- tetragonal La2Ni3PtP4 [P-4m2]: r²SCAN resistivity times mean free path along worst axis 35.7 ×10⁻¹⁶ Ω m²
- monoclinic Hf6P2N [C2/m]: r²SCAN interband ε2 (0.5 eV) 56, interband ε2 (0.75 eV) 41, interband ε2 (1 eV) 26, interband ε2 (1.25 eV) 23, interband ε2 (1.5 eV) 22, interband ε2 (2 eV) 19